Computed values

crystal	symmetry	system	method	bond length d of the most stretched Cu–Cu pair at a shear strain of 14% [Å]	bond length d of the most stretched Cu–Cu pair at a shear strain of 15.8% [Å]	bond length d of the most stretched Cu–Cu pair at a shear strain of 17.5% [Å]
copper (Cu)	Fm-3m, #225	in shear on (111) along [11-2], other stresses relaxed	r²SCAN	2.678	2.698	2.717